compound & symmetry & system & functional & remark & result \\
\hline
Ru(Me-amd)2(CO)2 adsorbed on Ru(0001) precovered with 13.2 Al per nm² & - & 1.59 nm² cell, Me-amd: N,N'-dimethylacetamidinate & rev-vdW-DF2 & this method missed its lab check on clean surfaces; the search may have missed a lower arrangement of the layer & binding energy to the surface (negative if bound) -1.83 eV \\
hydroxylated α-Al$_2$O$_3$(0001) with 5.1 terminal and 5.1 bridging OH per nm² & - & etch step *Al + *OH + HBr(g) → *Al-Br + H2O(g) (HBr turning OH into H2O), 1.37 nm² surface cell & RPBE//r2SCAN+rVV10 & not checked against measurements; a barrierless path may exist; a higher saddle may lie on the way; other bonds change too; the saddle covers only a later part of the step & E$_a$ from the start of the path 0.15 eV; E$_{TS}$ (relative to separated reactants) -0.18 eV \\
ZrO$_2$ (polar orthorhombic Pca2₁) doped with Er on 6.25% of the cation sublattice and charge-balanced by vacancies on 1.56% of O sites & - & (001)-oriented film at -2% epitaxial strain, biaxial, one Zr$_{30}$Er$_2$O$_{63}$ special quasirandom structure, uniform switching through the Pbcm phase, oxygen ions passing through the cation planes & r2SCAN+rVV10 & - & mean anion displacement between the two polarization states, relative to the cations 0.707 angstrom; effective charge of an anion over its travel -1.96 e \\
OsSi & Pm-3m & free-standing 0.42 nm thick (111) film, 5 atomic layers, both faces Si-terminated & r2SCAN meta-GGA & - & Fermi-level DOS per atom 0.814 states/(eV atom) \\
wurtzite gallium nitride & - & $\mathrm{P_{N}}$–$\mathrm{Fe_{Ga}}$ complex, charge 0, spin 5/2, about C3v symmetry, nucleus: Ga with 4 N at 1.94 to 1.96 Å, 3.22 Å from the atom with the most spin, mean of 6 alike & DD-PBE0 on HSE06 geometries & - & C$_Q$(⁶⁹Ga) 4.59 MHz; Voronoi spin population of the atom 0.009 electrons \\
α-cristobalite SiO$_2$(101) surface with 4.9 single silanol groups/nm² & - & reaction O-SiH2(NEt2)* + H2O → O-SiH(NEt2)(OH)* + H2 (co-reactant's ligand exchange; following O-H* + SiH2(NEt2)2 → O-SiH2(NEt2)* + HNEt2; the grafted Si is bonded to one O of the surface), 1.63 nm² supercell & HSE06-D3(BJ)//r2SCAN+rVV10 & - & E$_{LUMO}$ of the reacted slab vs. vacuum (any gas-phase product removed) -0.89 eV \\
(0001) surface of β-Si$_3$N$_4$ bearing 6.0 NH$_2$ and 6.0 NH per square nanometer & - & band of the N-H stretch of weakly hydrogen-bonded NH bonded to two Si (the lower in wavenumber of 2 such; one mode per cell) at the reacting site before the step N-HfCl3* + NH3 → N-HfCl2(NH2)* + HCl (earlier: HfCl4 binds at N-H and loses Cl as HCl), cell area 1.5 nm² & DFT (PBEsol) & not checked against measurements & infrared intensity per cell for polarization perpendicular to the surface 13 km/mol \\
amorphous In-Ga-Zn oxide (In:Ga:Zn = 1:1:2) & - & O atom (bonded to 1 In, 1 Ga and 2 Zn at 1.95 to 2.09 Å), defect-free, quenched sample 8 & HSE06 on r2SCAN geometries & such values missed their lab check; a learned potential made the glass & ¹⁷O quadrupole coupling C_Q (eQV_zz/h) 2.46 MHz \\
4H-silicon carbide & - & carbon self-interstitial adjacent to vanadium substituting for silicon, 4H polytype, charge +1, C3v symmetry, atom: the defect's C, with 1 C and 1 V as neighbours & r2SCAN meta-GGA & the ground state's spin is unsure & maximum eigenvalue of the atom's 3×3 on-site Hessian block (all other atoms frozen) 75.6 eV/Å²; second-largest eigenvalue of the single-atom Hessian (all other atoms frozen) 8.12 eV/Å²; on-site force constant along the softest direction (all other atoms fixed) 8.06 eV/Å² \\
gas-phase ligand exchange Hf(N(CH$_3$)$_2$)4 + Al(CH$_3$)$_3$ → Hf(N(CH$_3$)$_2$)3(CH$_3$) + Al(N(CH$_3$)$_2$)(CH$_3$)$_2$ & - & - & ωB97M-V//ωB97X-D3(BJ) & not checked against measurements & reaction enthalpy ΔH$_r$ (298 K) 2.7 kJ/mol; reaction Gibbs energy Δ$_r$G at 100 °C and 1 bar 4.5 kJ/mol; reaction Gibbs energy Δ$_r$G at 200 °C and 1 bar 3.8 kJ/mol; reaction Gibbs energy Δ$_r$G at 300 °C and 1 bar 3.0 kJ/mol; reaction Gibbs energy Δ$_r$G at 400 °C and 1 bar 2.0 kJ/mol \\
sublimation 1/3 Cu3(C9H15N2)3(s) → CuC9H15N2(g) (C9H15N2 has SMILES CC(C)c1cc(C(C)C)[n-]n1) & - & P21/c phase, molecular solid, 4 formula units in each primitive cell & r2SCAN+rVV10//rev-vdW-DF2 & the same calculation in rev-vdW-DF2 missed its lab check on differences between like compounds & static-lattice sublimation energy 377.5 kJ/mol; molar enthalpy of sublimation at T = 298 K, taken as the electronic sublimation energy minus 2RT 372.5 kJ/mol \\
Cu at the coincidence-site interface formed by Ir(111) and wurtzite-type AlN(000-1) with N termination & - & 0.77 nm² of interface per solute atom, surface cell ratio 4:3, relative rotation 30°, residual AlN strain 1% / 1% & r2SCAN meta-GGA & this method missed its lab check; an idealized interface, with no sites tried inside the AlN; the fracture surfaces are metastable & Rice-Wang strengthening energy per solute atom (positive = strengthening, negative = embrittling), solute remaining on the Ir surface -1.31 eV; change in the Griffith work of interfacial separation due to the solute (solute on the Ir fracture surface) -0.27 J/m^2 \\
Si(100)-(2×1)-H phase with all dimers doubly occupied as H–Si–Si–H & - & band of the Si-H stretch of SiH bonded to three Si (6 modes per cell) at the reacting site before the step Si-H* + Ru(EtCp)(dmpd) → Si-Ru(EtCp)* + Hdmpd (dmpd = 2,4-dimethylpentadienyl), cell area 1.2 nm² & DFT (PBEsol) & - & ⟨d⟩ of the stretching bonds 1.506 angstrom \\
isolated Pd atom on the clean (10-10) surface of wurtzite-phase ZnO & - & - & DFT (PBEsol) & the same calculation in r2SCAN+rVV10 missed its lab check on barriers & adatom migration barrier for hopping in the most favourable direction 0.310 eV; E$_d$ (hopping, second easiest direction) 0.578 eV \\
CoSi$_2$(110) slab with one Zr atom substituted at the Si site 3.8 Å below its Co/Si-terminated surface & - & - & r2SCAN+rVV10 on rescaled rev-vdW-DF2 geometries & the same calculation in rev-vdW-DF2 missed its lab check on pure metals & substitution energy of Zr for Si relative to bulk Zr and bulk Si 0.68 eV \\
Nb3B4 & Immm & averaged over orientations, single crystal with fully diffuse surfaces & r2SCAN + a Boltzmann size-effect model & not checked against measurements; its bulk resistivity comes from a calculation that missed its lab check & ρ$_{film}$ (5 nm, 295 K) 19.8 μΩ-cm; ρ$_{film}$ (10 nm, 295 K) 14.9 μΩ-cm; ρ$_{film}$ (20 nm, 295 K) 12.3 μΩ-cm; ρ$_{film}$ (50 nm, 295 K) 10.7 μΩ-cm \\